{"formula": "non-crystalline HfO2 carrying 6.7 OH per nm² of surface", "case": "C atom (in C4H13HfN2O; bonded to 3 H and N; one of 4 alike) of the adsorbed product of the step O-Hf(NMe2)3* + H2O → O-Hf(NMe2)2(OH)* + HNMe2 (earlier: Hf(NMe2)4 binds at O-H and loses NMe2 as HNMe2), θ = 0.84 nm⁻²", "xc": "PBEsol ΔSCF on r2SCAN+rVV10 geometries", "remark": "not checked against measurements; one small patch, and a learned potential made the glass; the product may have lower forms", "core-level C 1s binding-energy shift relative to C bonded to 3 H and N in gaseous Hf(NMe2)4, a mean over 8 such atoms [eV]": -0.97}